Simulation summary

DyAgTe2 (space group P-421m) by PBEsol (remark: doubtful) => lattice parameter c 4.704 Å
platinum palladium telluride (PtPd₂Te₆) (space group R-3) by PBEsol => lowest zone-center optical phonon frequency (negative if imaginary) 80.94 cm^-1
ordered PtS₀.₂₅Se₁.₇₅ (space group P3m1), P on the Se site (P_Se) (site 1 of 7), sublattice concentration 1/21 by r2SCAN+D3(BJ) => cell length a 3.708 Å, lattice parameter c 20.40 Å, mean distance between the dopant and its 3 nearest neighbours 2.378 Å, ΔV_atom/V_atom -2.390 %
intermetallic Cu₂Al₃ (space group P-3m1), Rh on the Cu site (Rh_Cu), sublattice concentration 1/18 by r²SCAN => substitution energy -2.70 eV
(001)-oriented intermetallic La₂PtPd₂ surface (space group Immm), film thickness 4.0 Å by r2SCAN+rVV10 => electronic density of states near the Fermi level (within about 0.2 eV) 0.992 states/eV per atom
Mg3Y4Ru2 (space group P2/m) by PBEsol (remark: without LO-TO splitting) => highest phonon wavenumber at q = 0 (without LO–TO splitting) 250 cm^-1
thallium manganese tin telluride (Tl₂MnSnTe₄) (space group I-42m), neutral vacant Sn site (Va_Sn), 32-site supercell by PBEsol+DMFT (remark: not the ground state) => maximum long-time d-shell magnetic moment in the paramagnetic phase 4.764 μ_B, largest instantaneous d-shell magnetic moment 4.791 μ_B
copper silicide (Cu₃Si) (space group Pm-3m), (311)-oriented surface, film thickness 9.7 Å by BEEF-vdW (remark: doubtful) => electronic density of states near the Fermi level (within about 0.2 eV) 0.334 states/eV per atom
(110)-oriented intermetallic VCo₃Ga₂ surface (space group P4/mmm), film thickness 11.4 Å by PBEsol => surface energy 2.12 J m⁻²
Ge₂Bi₂Te₅ (space group R3m) by r²SCAN => theoretical max. energy gap near EF 0.363 eV, theoretical electronic gap between occupied and empty levels 0.363 eV
chromium indium selenide (CrIn₂Se₄) (space group Imma) by PET-OMat-S (machine-learned potential) => G_VRH 16.50 GPa, E_VRH 44.28 GPa, ν (Hill average) 0.342, speed of sound (longitudinal, polycrystalline) 3.557 km/s, polycrystalline transverse sound velocity 1.743 km/s, elastic-constant Debye temperature TD 196.5 K
francium lutetium sulfide (FrLuS₂), film with its surfaces parallel to the (11-20) planes, film thickness ~8 Å, plane indexed on the ordered lattice, K replacing the outermost Fr atoms by PBEsol => theoretical band gap Eg 2.22 eV